DFT results

compound & space group & case & functional & calculated widest DOS gap near the Fermi level E$_{F}$ [eV] & calculated HOMO-LUMO gap [eV] \\
\hline
Cd$_{2}$MnHgTe$_{4}$ & Pmm2 & Fe on the Mn site (Fe$_{\mathrm{Mn}}$), 1 in 4 & r²SCAN+rVV10 & 0.753 & 0.753 \\